First-principles data

crystal  space group  theory  calculated width of the largest electronic gap close to E$_{F}$ [eV]  calculated energy gap between occupied and unoccupied states [eV]
KSnF3  P21/m  HSE06  4.640  4.640
In2Ga2PAs3  Pm  HSE06  0.869  0.869